{"compound": "VSe", "space_group": "P6_3/mmc", "system": "uniaxial ε_[0001] = +2%, ε⊥ = 0", "method": "SCAN", "remark": "not the ground state", "max. atomic spin moment ms [μB]": 2.658}
{"compound": "Ta3Ru", "space_group": "Immm", "method": "GGA-PBEsol", "ρ(300 K) [uOhm cm]": 12.1}